First-principles data

With LDA (VWN), we obtain for BiLi<sub>12</sub>Sb<sub>3</sub> (Pm-3m) (remark: doubtful: it includes the strain energy of another functional's geometry) an energy of mixing from Li3Sb and Li3Bi in the Fm-3m structure of 1.211 meV/atom.
Calculations on Li6BiSb (P4/mmm) with DFT (LDA) yield an energy of mixing from Li3Sb and Li3Bi in the Fm-3m structure of 1.497 meV/atom.